Computed values

* Al3As2Sb (P3m1), Sn substituting for Sb, 1 in 4: PBE (remark: doubtful: it includes the strain energy of another functional's geometry) energy of substitution 1.0 eV